AcCoPaO5 [C2/c] by DFT-HSE06 → theoretical direct gap Eg^dir 4.11 eV, theoretical electronic band gap Eg with SOC included 4.02 eV
ThVO₄F [C2/m] by DFT-r2SCAN → formation energy per atom -3.4 eV per atom